Calculated properties

* HfZr4TaNbN7 (Cm): PBE mean separation ⟨d⟩ between niobium and its 6 closest neighbors 2.280 Å, mean separation ⟨d⟩ between tantalum and its 6 closest neighbors 2.233 Å
* Ta3HfNbC5 (No. 8): PBEsol mean separation ⟨d⟩ between niobium and its 6 closest neighbors 2.284 Å, mean separation ⟨d⟩ between hafnium and its 6 closest neighbors 2.320 Å